Calculated properties

crystal, symmetry, system, theory, remark, E_vac − EF [eV], experimental value
orthorhombic intermetallic CaPtGa₂, #63, "(010) slab, thickness t = 10.1 Å", HSE06, -, 2.77, -
tetragonal intermetallic RuFe₂Al₃, #123, "(110) slab, thickness t = 4.1 Å", r²SCAN, -, 4.70, -
trigonal intermetallic V₂Mo₃Cr₄, #164, "(101̄0) slab, thickness t = 3.6 Å", r2SCAN+rVV10, -, 4.09, -
hexagonal intermetallic Nb₂Co₃Sn, #194, "(101̄0) slab, thickness t = 8.6 Å", GGA-PBEsol, -, 4.32, -
trigonal intermetallic Ca₂Ag₆Zn, #164, "(101̄0) slab, thickness t = 10.1 Å", r2SCAN+D3(BJ)-ATM, -, 3.28, -
orthorhombic iron monoboride, #63, "(100) slab, thickness t = 7.1 Å", HSE06, doubtful, 4.44, FeB (Pnma): work function 3.6 eV
titanium gallium nitride (Ti₂GaN), -, "(112̄0) slab, ~9 Å thick, indexed on the ordered crystal's axes", HSE06, -, 3.18, -
tetragonal intermetallic CaNbRh₂, #123, "(110) slab, thickness t = 8.9 Å", r2SCAN+D3(BJ), -, 3.60, -
tetragonal magnesium yttrium germanide (MgYGe), #139, "(001) slab, thickness t = 22.7 Å", HSEsol, -, 3.00, -
Ta2Nb7, C2/m, "(010) surface, 4.6 Å film", GGA-PBEsol, -, 4.55, -
beta-tungsten monoboride, -, "(100) slab, thickness t = 9.5 Å", r²SCAN, -, 4.76, -
rhombohedral intermetallic CaCu₃, #166, "(112̄0) slab, thickness t = 4.1 Å", optB88-vdW, -, 3.78, -
manganese aluminum, -, "(100) slab, ~8 Å thick, indexed on the ordered crystal's axes", LDA, -, 4.86, -
monoclinic zirconium niobium nitride (Zr₃Nb₂N₅), #12, "(100) slab, thickness t = 13.8 Å", r²SCAN, -, 4.55, -
Sc2SiSe, Cmcm, "(010) surface, 10.4 Å film", HSE06, -, 3.40, -
trigonal intermetallic Ni₂AuCuSn₄, #164, "(101̄0) slab, thickness t = 3.5 Å", r2SCAN+rVV10, -, 4.51, -